DFT results

Crystal	Space group	Case	Theory	Remark	Result
Cd₂GeLaSn	I4mm	-	PET-OMat-S (machine-learned potential)	-	C44 7.23 GPa; Hill-averaged Poisson ratio 0.383; longitudinal wave velocity of the polycrystalline aggregate 3.245 km/s; vt (polycrystal) 1.412 km/s; θD from elastic constants 161.3 K
BaO₆S₂Sr	R3̄	-	HSE06	-	lowest zone-center optical phonon frequency (negative if imaginary) 48.55 cm⁻¹
LiRhS₂	P3̄m1	+1.5% shear deformation between [0001] and [11̄00]	DD-r2SCANH+SOC	-	calculated VBM–CBM gap 1.66 eV
alpha-Ti	P63/mmc	-1% uniaxial strain along [11-20]	r2SCAN+rVV10	-	density of states within about 0.2 eV of the Fermi energy 0.927 states/eV per atom; mean carrier speed at the Fermi energy 3.124 10⁵ m/s; energy relative to the unstrained structure 1.008 meV per atom; uniaxial stress (+ tensile, − compressive) -1.412 GPa
LiAlI₄ (lithium aluminum iodide)	I4̄	-	PET-OMAD-S+D3(BJ) (machine-learned potential)	-	lowest zone-center optical phonon frequency (negative if imaginary) 39.10 cm⁻¹
Al₇Rh	P4/mmm	-	vdW-DF	-	density of states within about 0.2 eV of the Fermi energy 0.340 states/eV per atom
C₂N₃Ta₂V₃	P6̄m2	-	MACE-MPA-0 (machine-learned potential)	-	volume 10.0 A^3/atom
Mo₃Sn₂V₆Zn	Immm	in the unit cell of V₆Mo₃Al₂Zn	r2SCAN	-	mean nearest-neighbor separation 2.576 Å; mean Sn-site bond distance (CN = 8) 2.677 Å
Fe4HfSi3	P4/mmm	-3% biaxial strain in the (001) plane	WC+SOC	doubtful: the average over energy may be far from the value at the Fermi level itself, and can even change the other way	density of states within about 0.2 eV of the Fermi energy 0.347 states/eV per atom
Cr₃Ru	Immm	-	HSE06	-	volume 11.8 A^3/atom
AuCu₂Mg	P4/mmm	-	vdW-DF-cx	-	E_f -0.21 eV/atom
Ba₂HN₂	C2/c	-2% isotropic strain within the (001) plane	PBEsol	-	lowest zone-center optical phonon frequency (negative if imaginary) 70.51 cm⁻¹
KNa2P	Pmmn	-	PET-OMAD-S (machine-learned potential)	-	bulk modulus B0 18 GPa
ordered Mg₀.₇₅Zn₀.₂₅O	Pm3̄m	under uniaxial strain of -4.5% in the [111] direction	r2SCAN	-	volume 9.1 A^3/atom
CoFeGaTi	F4̄3m	-	PBEsol	-	E_f -0.55 eV/atom
MoNbP₃Ta	R3	-	HSE06	without LO-TO splitting	highest Γ-point phonon frequency 404 cm⁻¹
CuMgPtSc	P4mm	-	PET-MAD-S 1.6 (machine-learned potential)	-	volume 16.6 A^3/atom
BiFeLa₃	R3m	+1% isotropic strain within the (0001) plane	PBEsol	-	density of states within about 0.2 eV of the Fermi energy 0.872 states/eV per atom; energy relative to the unstrained structure 2.014 meV per atom; average in-plane stress (σxx + σyy)/2 (tensile > 0) 1.113 GPa
Sc2TiGaC	P4/mmm	-	WC	-	lowest zone-center optical phonon frequency (negative if imaginary) 114.9 cm⁻¹
AuBa₂BrO₂	R3̄m	-	BEEF-vdW	without LO-TO splitting	highest Γ-point phonon frequency 533 cm⁻¹
GaS (gallium monosulfide)	R3̄m	-1.5% axial strain along [0001] at fixed cross-section	rev-vdW-DF2	-	energy relative to the unstrained structure 0.914 meV per atom; uniaxial stress (+ tensile, − compressive) -0.666 GPa
N₄V₃W	P3m1	-	MS0	-	density of states within about 0.2 eV of the Fermi energy 0.619 states/eV per atom
MgO₆Sn₂Zn	R3	-	HISS	-	calculated VBM–CBM gap 5.17 eV
AgNi₂PdSn₂	Cmmm	-	MACE-MPA-0 (machine-learned potential)	-	volume 18.4 A^3/atom
Pt7Ag	Fm-3m	on the lattice of Pt7Ni	PET-OMat-S (machine-learned potential)	-	lowest zone-center optical phonon frequency (negative if imaginary) 84.91 cm⁻¹
MnAgF6	R-3	on the lattice of ReAgF6	PBEsol	without LO-TO splitting	highest Γ-point phonon frequency 565 cm⁻¹
RbLiI2	Cmcm	-	PBEsol	-	electron band mass 0.32 m_0
CaGe₃S₄	Pm	(010) in-plane biaxial strain of +2.4%, no out-of-plane cell relaxation	rVV10	without LO-TO splitting	highest Γ-point phonon frequency 259 cm⁻¹
AlB	R3m	-	r2SCAN	-	density of states within about 0.2 eV of the Fermi energy 0.174 states/eV per atom; mean carrier speed at the Fermi energy 12.56 10⁵ m/s; orientationally averaged unscreened plasma frequency 8.459 eV; basal-plane Drude plasma energy ħω_p 8.000 eV; c-axis Drude plasma frequency 9.310 eV; orientationally averaged ρλ figure of merit 9.550 10⁻¹⁶ Ω m²
Cl₂Te₂Zr	C2/m	-	r2SCAN+D3(BJ)	-	mean nearest-neighbour distance of Te 2.743 Å
ICl₃ (iodine(III) chloride)	P1̄	external pressure of 6 GPa	HISS	-	calculated VBM–CBM gap 3.01 eV
In4Ga2P3As3	P3m1	at 4 GPa	PET-OMat-S (machine-learned potential)	-	volume 24.5 A^3/atom